Simulation summary

With LDA on r²SCAN+rVV10 geometries, we obtain for a free-standing (011) slab of polar orthorhombic (Pca21) Hf0.5Zr0.5O2 with 8 cation layers (c-axis polarization, alternating hafnium and zirconium planes, uptake of 1 H2O per face, negative face gaining 1 H⁺ from the positive face, both per 37 Å² cell) (remark: not checked against measurements; rough, as the bare film leaves this phase) a H2O adsorption energy per cell relative to the bare film (negative = favorable) of -3.283 eV.

With optB88-vdW//r²SCAN+rVV10, we obtain for RuO4 adsorbed on a full inhibitor layer of butanoic acid (bound by nPrCOOH + OH* → C4H7O2* + H2O; 0.7 per nm²) on amorphous SiO2 with a methylated surface, used as a model of SiOCH, having 2.8 Si-CH3 and 1.4 OH per square nanometer (simulation cell cross-section 1.45 nm²) (remark: not checked against measurements; one patch of a glass that a learned potential made; the slab may have a lower form) a molecular adsorption energy, E(surface + molecule) − E(surface) − E(molecule) of -0.45 eV.

With r²SCAN + one-dimensional multiphonon theory with HSE06 coupling, we obtain for the point defect Re_i in diamond cubic Si (net magnetization 1 μB (q = 0), 2 μB (q = -1)) (remark: the spin is unsure; such values missed their lab check badly, and real capture can be far faster) a direct MPE electron capture cross section at room temperature (initial charge 0) of 3.3e-16 cm².

With rev-vdW-DF2, we obtain for Rh(CH2CHCH2)(CO)2* → Rh(CH2CHCH2)(CO)* + CO* on Rh(211) (remark: this method missed its lab check) an Ea from the adsorbed reactant of 0.11 eV and a transition-state energy relative to the gas-phase reactant of -4.19 eV.

With r²SCAN on HSE06 geometries, we obtain for the v_C–Al_Si center in 4H-SiC (4H polytype, charge -2, spin 1/2, on the hexagonal site of Si and the quasi-cubic site of C, about Cs symmetry, nucleus: C with 3 Si at 1.84 to 1.86 Å and 1 Al at 2.05 Å, 3.57 Å from the atom with the most spin, mean of 2 alike) (remark: in a test radical the isotropic part was over 25% off the all-electron value) an A_iso(¹³C) of 12.3 MHz and a dipolar part of the ¹³C hyperfine interaction, (A∥ − A_iso)/2 of 1.81 MHz.

Calculations on the O_N–C_Si center in beta-Si3N4 (charge -2, C1 symmetry, local vibrational mode: the highest of 2 found about its light atoms, an asymmetric Si-O-Si stretch) with HSE06 at r²SCAN's lattice (remark: may lie within the host's longitudinal optical band) yield a harmonic vibrational wavenumber of 1173 1/cm.

With PBE0-D3(BJ)//ωB97X-D3(BJ), we obtain for gaseous Al(NMe2)3 (name: tris(dimethylamido)aluminium) (remark: not checked against measurements; the ion is at best metastable) an EA (adiabatic) of -0.10 eV and a vertical electron detachment energy of the anion of 0.69 eV.

With HSE06 on r²SCAN geometries, we obtain for a Ga atom (bonded to 4 O at 1.80 to 1.90 Å) in amorphous InGaZnO4 of low density (5.53 g/cm³) (defect-free, quenched sample 4) (remark: such values missed their lab check; a learned potential made the glass) a ⁷¹Ga quadrupolar coupling constant C_Q of -16.1 MHz.

Calculations on an individual Ir atom on the (100) surface of W with r²SCAN+rVV10 (remark: the slab's magnetism may be an artefact) yield a nearest W neighbor distance in the transition-state geometry of the most favorable hop of 2.38 Å, a height above the topmost atom of the clean surface at the saddle point of the lowest-barrier hop of 1.94 Å, a Bader charge at the transition state of the lowest-barrier hop of -0.85 e and a magnitude of the adatom's Hirshfeld spin moment at the transition state of the lowest-barrier hop of 0.01 μ_B.

Calculations on gaseous TaH2F3 (name: trifluorodihydridotantalum) with ωB97M-V//ωB97X-D3(BJ) yield a Ta 5d contribution to the orbital occupied by the extra electron at the optimized anion geometry of 77 %, a H 1s contribution to the orbital occupied by the extra electron at the optimized anion geometry of 8 %, a Ta 6s contribution to the orbital occupied by the extra electron at the optimized anion geometry of 7 %, an excess-electron orbital weight outside the occupied free-atom shells (relaxed anion) of 4 % and a root-mean-square orbital radius r_rms of the excess electron (relaxed anion) of 1.5 Å.

With r²SCAN-D4//ωB97X-D3(BJ), we obtain for the gas-phase dissociative electron attachment e⁻ + ScCl3(OMe2) → ScCl2(OMe2) + Cl⁻ (remark: not checked against measurements) a thermodynamic energy threshold E_thr at 0 K of 1.72 eV.

With r²SCAN+rVV10, we obtain for the etch step *RuO2Cl + *Cl → RuO2Cl2(g) (the Ru is an adatom, and takes Cl from the terrace) on Ru(0001) with 6.0×10¹⁴ Cl/cm² on its terrace (1.01 nm^2 surface supercell) (remark: not checked against measurements) an energy of reaction with the products at infinite separation of 4.73 eV, a reaction energy to the adsorbed products, before desorption of -0.10 eV and an energy change on desorption of the gaseous product of 4.83 eV.